First-principles data

When tetragonal Ca4GeSe5 (space group I4, #79) is calculated with r²SCAN (remark: doubtful), the conduction-band effective mass is 0.45 mₑ.

We ran vdW-DF-cx on a 2D slab of hexagonal PbO (space group P63mc, #186) (2L) and found that its conduction-band effective mass is 0.61 mₑ.

We ran r²SCAN on SrCaSnO4 (space group Cmcm) and found that its conduction-band effective mass is 0.37 mₑ.

We ran PBEsol on tetragonal HfZr2SnO8 (space group P-42m, #111) and found that its conduction-band effective mass is 0.84 mₑ.

When monoclinic LaAuS2 (space group C2/m, #12) is calculated with PBEsol, the conduction-band effective mass is 0.39 mₑ.

We ran PBEsol on Cu2CdSiTe4 (space group Fmm2) (remark: doubtful) and found that its conduction-band effective mass is 0.05 mₑ.

We ran r²SCAN on orthorhombic Ba3SrNi2H8 (space group Amm2, #38) and found that its conduction-band effective mass is 0.55 mₑ.

We ran WC on monoclinic Ba2HgO2Br2 (space group C2/m, #12) and found that its conduction-band effective mass is 0.50 mₑ.

When rhombohedral USOCl2 (space group R3m, #160) is calculated with HSE06+D3(BJ), the conduction-band effective mass is 4.53 mₑ.

We ran LDA on triclinic CuAuB2S4 (space group P1, #1) (remark: doubtful) and found that its conduction-band effective mass is 0.75 mₑ.

We ran r2SCAN+rVV10 on CoCl3 (space group R-3) (remark: doubtful) and found that its conduction-band effective mass is 4.42 mₑ.

We ran r²SCAN on monoclinic Ge2SeO3 (space group P21, #4) and found that its conduction-band effective mass is 0.41 mₑ.

When triclinic KInAs (space group P-1, #2) is calculated with r²SCAN, the conduction-band effective mass is 0.19 mₑ.

When trigonal AlAsSiS (space group P3m1, #156) is calculated with rVV10, the conduction-band effective mass is 0.50 mₑ.

We ran SCAN+rVV10 on orthorhombic TaNbSbO7F (space group Amm2, #38) and found that its conduction-band effective mass is 0.34 mₑ.

When orthorhombic Mg5S3TeSe (space group Imm2, #44) is calculated with HSE06 (remark: doubtful), the conduction-band effective mass is 0.31 mₑ.

When monoclinic Zn8S6TeSe (space group Pm, #6) is calculated with PBEsol, the conduction-band effective mass is 0.14 mₑ.

We ran HLE16 on tetragonal Tl2PtCl4Br2 (space group I4/mmm, #139) and found that its conduction-band effective mass is 1.03 mₑ.

We ran PBEsol on trigonal YSnSbO6 (space group P-31m, #162) and found that its conduction-band effective mass is 0.45 mₑ.

We ran r²SCAN on monoclinic In2ZrCl6 (space group C2/m, #12) and found that its conduction-band effective mass is 0.92 mₑ.

When orthorhombic RbKMgSnTe4 (space group I222, #23) is calculated with HLE17, the conduction-band effective mass is 0.54 mₑ.

When monoclinic MgZn2Al3Sb3Te3 (space group Cm, #8) is calculated with PBEsol, the conduction-band effective mass is 0.10 mₑ.

We ran r²SCAN on triclinic Lu3In3Te2Se4 (space group P1, #1) (remark: doubtful) and found that its conduction-band effective mass is 0.38 mₑ.

When monoclinic ScSbSeTe2 (space group C2/m, #12) is calculated with rVV10, the conduction-band effective mass is 0.63 mₑ.

We ran rSCAN on monoclinic BaHBr2 (space group Pm, #6) and found that its conduction-band effective mass is 0.87 mₑ.

When a 2D slab of α-ZrNCl (1 ML) is calculated with rVV10, the conduction-band effective mass is 0.37 mₑ.

When monoclinic Al3Ga5C6 (space group Pm, #6) is calculated with PBEsol+D3(BJ), the conduction-band effective mass is 0.24 mₑ.

When monoclinic Bi5SbSe3Te6 (space group Cm, #8) is calculated with HSE06+D3(BJ), the conduction-band effective mass is 0.13 mₑ.

We ran r²SCAN on CdZn4Se2Te3 (space group Cm) and found that its conduction-band effective mass is 0.11 mₑ.

We ran HSE06+D3(BJ) on a 2D slab of monoclinic AuI (space group C2/m, #12) (2L) and found that its conduction-band effective mass is 1.19 mₑ.

When K2PdZnCdCl8 (space group Cm) is calculated with PBEsol (remark: doubtful), the conduction-band effective mass is 2.82 mₑ.

We ran HSE06+D3(BJ) on a 2D slab of rhombohedral Bi2PoSe2 (space group R3m, #160) (1 ML) and found that its conduction-band effective mass is 0.09 mₑ.